Calculated properties

Calculations on an H atom (neighbours Zn at 1.63 Å (which has 3 O), In at 2.09 Å (5 O), In at 2.44 Å (5 O); nearest O at 2.63 and 2.75 Å) at an O vacancy holding one H (charge +1; as H on metal; the missing O was bonded to 3 In and 1 Zn; nearest metals Zn at 1.8 Å, In at 2.2 Å, In at 2.3 Å, In at 2.5 Å and Zn at 3.0 Å) in InGaZnO4 with an amorphous structure with LAK on r2SCAN geometries (remark: such values missed their lab check, which had only other elements; a learned potential made the glass) yield a NQCC C_Q for ²H of 0.054 MHz and a quadrupolar asymmetry parameter η_Q of 0.43.